With r2SCAN+rVV10, we obtain for a free-standing (111) film of 5 cation layers cut from monoclinic (P21/c) HfO2 (with 1 HF taken up on each face per 49 Å² cell) (remark: the same calculation in HSE06 missed its lab check; sensitive to the arrangement of H; the k-mesh can miss a band edge) an ionisation energy from the bulk band edge (mean of both faces) of 7.73 eV.

With one-shot HSE06 on r2SCAN+rVV10 orbitals and geometries, we obtain for a nonpolar o-phase (Pbcn) ZrO2 (110) film with 3 layers of metal ions and vacuum on both sides (indexed on a 5.0 × 5.6 × 5.2 Å cell, bare) (remark: this method missed its lab check; the Pbcn crystal isn't quite a minimum; it may have no barrier to the lower form; only metastable; the k-mesh can miss a band edge) an ionisation energy from the bulk band edge (mean of both faces) of 7.42 eV.

With one-shot HSE06 on r2SCAN+rVV10 orbitals and geometries, we obtain for a substrate-free Hf0.5Zr0.5O2 film 8 cation layers thick, cut parallel to the (100) plane of the tetragonal P42/nmc crystal (indexed on a 3.6 × 3.6 × 5.2 Å cell, Hf and Zr in alternate planes, bare) (remark: not checked against measurements; the film left that phase as it relaxed, and what it became depends on the search; the k-mesh can miss a band edge) an ionisation energy (mean of both faces) of 6.73 eV, a mean of the top- and bottom-surface EAs of 1.50 eV and a calculated bandgap energy (counting any surface states) of 5.23 eV.